crystal, space group, method, remark, result
Cu3Au2Sn, C2/m, PBEsol, "doubtful: the cells may differ in a second way, such as a distortion that only some of them made, so their differences needn't come from the stated change", mean interatomic distance between copper and its 12 nearest neighbouring atoms 2.744 Å; mean interatomic distance between gold and its 12 nearest neighbouring atoms 2.845 Å
Au8Mn3Cu, C2/m, r2SCAN, -, mean interatomic distance between copper and its 12 nearest neighbouring atoms 2.880 Å; mean interatomic distance between manganese and its 12 nearest neighbouring atoms 2.906 Å
Cu3AgIn2, P1, r2SCAN, -, mean interatomic distance between copper and its 12 nearest neighbouring atoms 2.792 Å
Ni2CuAg5, P2/m, PBEsol, -, mean interatomic distance between copper and its 12 nearest neighbouring atoms 2.767 Å; mean interatomic distance between silver and its 12 nearest neighbouring atoms 2.744 Å
Cu2In, C2/c, r2SCAN, -, mean interatomic distance between copper and its 12 nearest neighbouring atoms 2.755 Å